With DFT-r2SCAN, we obtain for 6H-BaTcO3 a formation energy per atom of -2.43 eV/atom. Calculations on an ordered Hf2.5Zr0.5S4(11-1) slab (space group Cm) (slab: large) with the study of adsorption in BEEF-vdW (on RPBE's structures) yield a Bayesian error estimate σ for the adsorption energy of hydrogen (BEEF-vdW) of 0.13 eV. Calculations on CsAlTiO4 (space group Pna2_1) with r²SCAN+rVV10 yield a computed electronic band gap of 5.22 eV. With DFT-r2SCAN, we obtain for La2TiRuO6 (space group P2_1/c) a modulus of rigidity of 63.4 GPa and an E of 171 GPa. With DFT-r2SCAN, we obtain for Sc2AsP (space group P4/nmm) a bulk modulus B of 96 GPa. Calculations on TlGaO3 (space group P63/mmc) with DFT-HSE06 yield a net magnetization of 0.00 Bohr magnetons per atom. With r²SCAN+rVV10, we obtain for CaInSn2N2 (space group P-3m1) a bulk modulus B of 61 GPa. Calculations on LuIr4B4 (space group I4_1/acd) with DFT-r2SCAN yield a ρ_calc of 15.50 g/cm^3, a ΔE vs. competing phases of 65 meV atom⁻¹, an E_coh per atom of 6.91 eV/atom and a density of states at the Fermi level of 0.36 per eV per atom. With DFT-HSE06, we obtain for bismuth oxytelluride (space group P-3m1) a computed electronic band gap of 1.14 eV. With DFT-r2SCAN, we obtain for Rb2BeSiS4 (space group C2/c) a net magnetization of 0.00 Bohr magnetons per atom. With DFT-r2SCAN, we obtain for K4Li3Tl2Ga3F18 (space group P-3m1) a ΔE vs. competing phases of 6 meV atom⁻¹. Calculations on an Y5TaWO12(10-1) slab (space group C2) with DFT-r2SCAN yield a surface energy of 1.44 J/m^2. Calculations on (CO2)(TeF6)2 (space group C2/m) with r²SCAN+rVV10 yield a formation energy per atom of -2.10 eV/atom. Calculations on a 2H-LiNbS2(11-20) slab (space group P6_3/mmc) (against: TiO2) with HSE06, with the vacuum from r²SCAN+rVV10 yield an ionisation energy calculated with HSE06 of 4.15 eV and a HSE06 electron affinity of 3.01 eV. Calculations on MgAl3SnN5 (space group I-4) with DFT-r2SCAN yield a formation energy per atom of -1.10 eV/atom. With DFT-r2SCAN, we obtain for a Ca2Cu2Si(101) slab (space group I4/mmm) a surface energy of 0.96 J/m^2.